Computed values

| Crystal | Space group | Case | Functional | Remark | Result |
|---|---|---|---|---|---|
| GaN | - | Hg_Ga, M_tot = 1 μ_B at q = 0, M_tot = 0 μ_B at q = -1 | DD-r²SCAN + one-dimensional multiphonon theory with HSE06 coupling | from an extrapolated curve; near or past the s-wave limit, so it only shows fast capture; such values missed their lab check badly, and real capture can be far faster | direct multiphonon capture cross-section at 300 K (hole capture at charge -1) 7.9e-15 cm² |
| monoclinic HfO2 | P21/c | Os on Hf's site, net spin 3 μB at charge +1 and 2 μB at charge 0 | r²SCAN + one-dimensional multiphonon theory with HSE06 coupling | the host also self-traps holes; other routes probably dominate; such values missed their lab check badly, and real capture can be far faster | direct multiphonon capture cross-section at 300 K (hole capture at charge 0) 2.7e-23 cm² |
| 4H-SiC | P6_3mc | Pt_i, M_tot = 1 μ_B at q = +1, M_tot = 0 μ_B at q = 0 | HSE06 + one-dimensional multiphonon theory | depends on where the coupling is taken; such values missed their lab check badly, and real capture can be far faster | direct multiphonon capture cross-section at 300 K (hole capture at charge 0) 1.6e-16 cm²; direct multiphonon capture cross-section at 150 K (hole capture at charge 0) 1.7e-16 cm²; direct multiphonon capture cross-section at 450 K (hole capture at charge 0) 1.9e-16 cm²; direct multiphonon capture coefficient at 300 K (hole capture at charge 0) 1.5e-09 cm³/s; activation energy of the capture cross-section near 300 K (hole capture at charge 0) 0.00 eV |
| InGaZnO4 | P2/m | (O_i–H_i) defect complex, ordered cations, spin moment of 1 μB in the 0 charge state and 0 μB in the -1 charge state | HSE06 + one-dimensional multiphonon theory | one charge is never the lowest (negative U); near or past the s-wave limit, so it only shows fast capture; such values missed their lab check badly, and real capture can be far faster | direct multiphonon capture cross-section at 300 K (hole capture at charge -1) 3.8e-13 cm²; direct multiphonon capture cross-section at 150 K (hole capture at charge -1) 6.3e-13 cm²; direct multiphonon capture cross-section at 450 K (hole capture at charge -1) 3.3e-13 cm²; direct multiphonon capture coefficient at 300 K (hole capture at charge -1) 3.1e-06 cm³/s; activation energy of the capture cross-section near 300 K (hole capture at charge -1) -0.01 eV |
| β-Si3N4 | - | (V_N–Mg_Si) defect complex, 3-fold Si-coordinated N site, mean distance 1.73 Å, total magnetic moment 0 μB for q = +1 and 1 μB for q = 0 | DD-r²SCAN + one-dimensional multiphonon theory with HSE06 coupling | one charge is never the lowest (negative U); from an extrapolated curve; other routes probably dominate; such values missed their lab check badly, and real capture can be far faster | direct multiphonon capture cross-section at 300 K (hole capture at charge 0) 1e-16 cm² |
| quartz (SiO2) | P3_221 | (V_O–B_Si) defect complex, spin state with total moment 0 μB for defect charge +1 and 1 μB for defect charge 0, metastable form of the defect at charge 0 | r²SCAN + one-dimensional multiphonon theory with HSE06 coupling | one vibration describes it poorly; such values missed their lab check badly, and real capture can be far faster | direct multiphonon capture cross-section at 300 K (hole capture at charge 0) 2.2e-20 cm² |
| diamond cubic Si | Fd-3m | Pt on Si's site next to interstitial Na, net spin 1 μB at charge 0 and 0 μB at charge -1 | DD-r²SCAN + one-dimensional multiphonon theory with HSE06 coupling | the spin is unsure; such values missed their lab check badly, and real capture can be far faster | direct multiphonon capture cross-section at 300 K (electron capture at charge 0) 1e-15 cm² |